Task: estimate the r²SCAN result for oxygen vacancy (V_O) close to the interface between amorphous La₂O₃ and amorphous SiO₂ (d = 0.8 Å from interface 2 into a-La₂O₃, first shell 3 La / 1 Si) (remark: one site in one model; shallow levels aren't counted; the defect moves or rebonds away from this site; a nearby site is lower; a lower state of another sort isn't counted; a lower structure may be missing).
Answer: stable charge state at the a-La₂O₃ VBM 2 e and stable charge q with the Fermi energy at the amorphous La₂O₃ conduction-band edge 0.00 e